We ran r2SCAN+rVV10 on PtNiAl3 (P3m1) (remark: without LO-TO splitting) and found that its ω_max(Γ) is 391 cm^-1.
When MnFeNi (P3m1) is calculated with MEAM (force field) (remark: without LO-TO splitting), the ω_max(Γ) is 232 cm^-1.
We ran PET-OMAD-S+D3(BJ) (machine-learned potential) on Ga2Al3P2As3 (Imm2) (remark: without LO-TO splitting) and found that its ω_max(Γ) is 428 cm^-1.
We ran MACE-MPA-0 (machine-learned potential) on Ga3NPAs (Cm) (remark: without LO-TO splitting) and found that its ω_max(Γ) is 391 cm^-1.
When Ru2PtNi (P4mm) is calculated with MACE-MPA-0 (machine-learned potential) (remark: without LO-TO splitting), the ω_max(Γ) is 204 cm^-1.
We ran PET-MAD-S 1.6 (machine-learned potential) on CuInTe2 (P3m1) (remark: without LO-TO splitting) and found that its ω_max(Γ) is 195 cm^-1.
When TiZrNTe2 (R3m) is calculated with PBE+D3(BJ) (remark: without LO-TO splitting), the ω_max(Γ) is 490 cm^-1.
We ran DFT (PBEsol) on Cd3In (R-3m) (remark: doubtful: it relaxed to a cell whose proportions differ from the given one's by over 8%; without LO-TO splitting) and found that its ω_max(Γ) is 138 cm^-1.
When NbSiC2 (R3m) is calculated with PET-MAD-S 1.6 (machine-learned potential) (remark: without LO-TO splitting), the ω_max(Γ) is 770 cm^-1.
We ran SevenNet-l3i5 (machine-learned potential) on Fe2PtPd (Pmmm) (remark: without LO-TO splitting) and found that its ω_max(Γ) is 160 cm^-1.
We ran PET-OMat-S (machine-learned potential) on Ti2SiGe (P-6m2) (remark: without LO-TO splitting) and found that its ω_max(Γ) is 382 cm^-1.
When Cr2PAs (Pmn21) is calculated with DFT (PBEsol) (remark: without LO-TO splitting), the ω_max(Γ) is 431 cm^-1.
We ran PET-OMAD-S (machine-learned potential) on Pt2AgCu3 (Amm2) (remark: without LO-TO splitting) and found that its ω_max(Γ) is 213 cm^-1.
We ran PET-OMat-S (machine-learned potential) on TaNb2CN2 (Imm2) (remark: without LO-TO splitting) and found that its ω_max(Γ) is 712 cm^-1.
When Hg5Se4Te (I-4m2) is calculated with DFT (PBEsol) (remark: without LO-TO splitting), the ω_max(Γ) is 163 cm^-1.
When In2NCl (Pmn21) is calculated with SevenNet-l3i5+D3(BJ) (machine-learned potential) (remark: doubtful: it relaxed to a cell whose proportions differ from the given one's by over 8%; without LO-TO splitting), the ω_max(Γ) is 551 cm^-1.
When Au3CuIn2 (P4mm) is calculated with DFT (PBEsol) (remark: without LO-TO splitting), the ω_max(Γ) is 172 cm^-1.
We ran DFT (PBE) on Ru2PAs (Pmc21) (remark: without LO-TO splitting) and found that its ω_max(Γ) is 438 cm^-1.
When NaYBi (I4/mmm) is calculated with SevenNet-0 (machine-learned potential) (remark: without LO-TO splitting), the ω_max(Γ) is 140 cm^-1.
When Cd2Zn3S3Se2 (R3m) is calculated with PET-OMat-S (machine-learned potential) (remark: without LO-TO splitting), the ω_max(Γ) is 310 cm^-1.
We ran MACE-MPA-0 (machine-learned potential) on MgZnSe2 (P63mc) (remark: without LO-TO splitting) and found that its ω_max(Γ) is 314 cm^-1.
When Ba2SrSi6 (P-3m1) is calculated with DFT (PBEsol) (remark: without LO-TO splitting), the ω_max(Γ) is 420 cm^-1.
When YScInN3 (I4mm) is calculated with DFT (PBEsol) (remark: without LO-TO splitting), the ω_max(Γ) is 578 cm^-1.
When Pb4SnS2Te3 (R-3m) is calculated with MACE-MPA-0 (machine-learned potential) (remark: without LO-TO splitting), the ω_max(Γ) is 205 cm^-1.
We ran DFT (PBEsol) on Ga2AlPAs2 (Cm) (remark: without LO-TO splitting) and found that its ω_max(Γ) is 416 cm^-1.
We ran MACE-MPA-0 (machine-learned potential) on ScTaO4 (C2/m) (remark: without LO-TO splitting) and found that its ω_max(Γ) is 827 cm^-1.
We ran PET-MAD-S 1.6 (machine-learned potential) on Li4MgHg2Ge (R3m) (remark: without LO-TO splitting) and found that its ω_max(Γ) is 355 cm^-1.
When FePdNi2 (I4/mmm) is calculated with MACE-MPA-0 (machine-learned potential) (remark: without LO-TO splitting), the ω_max(Γ) is 229 cm^-1.
We ran DFT (PBE) on PbSnSSe (R3m) (remark: without LO-TO splitting) and found that its ω_max(Γ) is 180 cm^-1.
We ran MACE-MPA-0 (machine-learned potential) on Y2CSe (R-3m) (remark: without LO-TO splitting) and found that its ω_max(Γ) is 364 cm^-1.
We ran PET-OMat-S (machine-learned potential) on MgLaAuAl (F-43m) (remark: without LO-TO splitting) and found that its ω_max(Γ) is 212 cm^-1.
We ran MACE-MPA-0 (machine-learned potential) on MoAg (P21/m) (remark: without LO-TO splitting) and found that its ω_max(Γ) is 166 cm^-1.